Calculated properties

Ag2ZnSiTe4 (I-42m), substitutional antimony impurity at the silicon site, 1/5 substitution / r2SCAN+D3(BJ) (remark: doubtful) / net magnetic moment of the simulation cell (spin only) 0.252 Bohr magnetons / largest local spin magnetic moment μ_spin 0.025 Bohr magnetons
LaPtAs (P63/mmc) / SOGGA / density of states within about 0.4 eV of the Fermi energy 0.365 states/eV per atom
WCuAl (P3112), (0001)-oriented surface, film thickness 4.2 Å / r²SCAN / average nearest-neighbor distance 2.527 Å / vertical distance between the film's topmost and bottommost nuclei 2.325 Å / shortest interatomic distance 2.333 Å
La3Pt2NiIn3 (P31m), neutral platinum vacancy, 27-site supercell, all Δμ = 0 relative to the elemental phases / PBEsol / E_form 2.26 eV
MgYSc4 (P4/mmm), (101)-oriented surface, film thickness 9.6 Å / MS1 / work function Φ 3.05 eV
Sb2S3 (P21/m), free-standing 2D crystal, 2 monolayers / rVV10 / VBM depth below vacuum 5.31 eV
BaPtGa3 (I4mm), (100)-oriented surface, film thickness 8.9 Å / r²SCAN / work function Φ 3.52 eV
Sc4Pt2AuAg (R-3m), (11-20)-oriented surface, film thickness 4.7 Å / r2SCAN+SOC / computed VBM–CBM gap 0.00 eV